First-principles data

Cs2 I6 In1 Y1 (Fm-3m, cubic) by r2SCAN+rVV10 shifted to the HSE06 gap => onset of direct absorption at 10 per μm 3.78 eV, direct absorption at 589 nm 0.00 per μm, efficiency of an ideal solar cell 0.5 μm thick by direct absorption 3.7 %
Ba2Ge3Si (Fmmm) by r2SCAN => electrons per atom (filled shells, Si 3p) 3.1, band centre from the Fermi level (filled shells, Si 3p) -3.32 eV
PdTe (Fm-3m) by r2SCAN => states at the Fermi level per eV per atom of its element (Pd 4d) 0.38, states at the Fermi level per eV per atom of its element (Te 5s) 0.036, states at the Fermi level per eV per atom of its element (Te 5p) 0.64
V4AlSiC2 (P-6m2) by r2SCAN (remark: metallic, and in good metals electrons carry most of the heat) => bulk over shear modulus 1.48, longitudinal sound speed 8.60 km/s, transverse sound speed 5.12 km/s, mean sound speed 5.67 km/s, Debye temperature 748 K, minimum lattice thermal conductivity 2.1 W/(m K)
Ba1 In2 Si2 (Cmcm, orthorhombic) by r2SCAN => interband ε2 (3 eV) 22, interband ε2 (5 eV) 6.0
Cu2 Hf1 S2 Se1 (C2/m, monoclinic) by r2SCAN => mean Bader basin volume (Cu) 13.4 Å³, mean Bader basin volume (Hf) 12.6 Å³, mean Bader basin volume (Se) 27.1 Å³, mean Bader basin volume (S) 23.9 Å³
Ca6 F1 In2 N1 (Fm-3m, cubic) by r2SCAN => interband ε2 (0.5 eV) 2.5, interband ε2 (0.75 eV) 1.1, interband ε2 (1 eV) 0.78, interband ε2 (1.25 eV) 0.95, interband ε2 (1.5 eV) 2.0, interband ε2 (2 eV) 6.4
Er1 N6 Tm1 W2 (C2/c, monoclinic) by r2SCAN shifted to the HSE06 gap (remark: 4f levels left out) => onset of direct absorption at 1 per μm 3.47 eV, computed onset above band gap 0.17 eV, onset of direct absorption at 10 per μm 3.61 eV, direct absorption at 589 nm 0.00 per μm, efficiency of an ideal solar cell 0.5 μm thick by direct absorption 1.3 %
C24H34N2O2Si2 (P-1, triclinic) by r2SCAN+rVV10 => bulk modulus 11 GPa
HfGeS (I4/mmm) by r2SCAN => colour CIELAB (L*) 69, colour CIELAB (a*) -2, colour CIELAB (b*) -8, colour CIELAB (C*) 8
MnPd3Al2 (P4/mmm) by r2SCAN => absorption of a small sphere in water (400 to 700 nm) 24 μm²/μm³, absorption of a small sphere in water (700 to 1350 nm) 5.6 μm²/μm³
LaInO3 (Imma) by r2SCAN shifted to the HSE06 gap => refractive index at 589 nm (along a) 2.07, refractive index at 589 nm (along b) 2.06, refractive index at 589 nm (along c) 2.14
Cu1 Ta2 Zn1 (P4mm, tetragonal) by r2SCAN => energy of formation -0.01 eV/atom
Au2 Ca5 Zn1 (I4/mcm, tetragonal) by r2SCAN => permittivity at 633 nm (ε1) -12, permittivity at 633 nm (ε2) 10
Fe1 O12 P3 Ti2 (R-3c, rhombohedral) by r2SCAN+U => electrons per atom (filled shells, O 2p) 5.0, band centre from the valence band top (filled shells, O 2p) -5.70 eV
Ag3 Ba1 Ga2 (C2/m, monoclinic) by r2SCAN => colour CIELAB (L*) 85, colour CIELAB (a*) 1, colour CIELAB (b*) 12, colour CIELAB (C*) 12